Calculated properties

gaseous Zr2(NMe2)8 in the saturated vapor over solid Zr2(NMe2)8, C2/c molecular solid, 2 f.u. in each primitive cell, hypothetical packing borrowed from the analogous hafnium compound by r2SCAN+rVV10//rev-vdW-DF2 (remark: the same calculation in rev-vdW-DF2 missed its lab check on differences between like compounds; melting and decomposition are ignored; a very soft mode may overstate the entropy and pressure) => mole fraction (at the temperature where the vapor pressure is 1 Torr) 4.3e-09
gaseous GaC9F6H16NO2 in the saturated vapor over solid Ga2(C7H10F6NO2)2(Me)4 (C7H10F6NO2 has SMILES COCCNCC([O-])(C(F)(F)F)C(F)(F)F), P21/c molecular solid, 2 f.u. in each primitive cell, hypothetical packing borrowed from the analogous indium compound by r2SCAN-D4//rev-vdW-DF2 (remark: the same calculation in rev-vdW-DF2 missed its lab check on differences between like compounds; melting and decomposition are ignored; this method overstates metal-organics' vapor pressures, on average over tenfold; the molecule's bonds changed as the crystal relaxed, so its structure may be wrong; the molecule's bonding changes as it leaves the crystal) => mole fraction (at the temperature where the vapor pressure is 1 Torr) 1